| Crystal | Symmetry | System | Functional | Remark | Substitution energy E_sub [eV] |
|---|---|---|---|---|---|
| In5P2AsSb2 | Cm | Si substituting for P, 1 in 6 | r2SCAN | doubtful | 1.45 |